Calculated properties

Formula  Case  Theory  Remark  Segregation energy at the preferred site with respect to the substitutional position in bulk Cu (negative = exothermic) [eV]
Mn at the Cu Σ3 (112)[1$\bar{1}$0] symmetric tilt GB (fcc)  one solute atom per 0.63 nm²  RPBE  the same calculation in r2SCAN missed its lab check  -0.09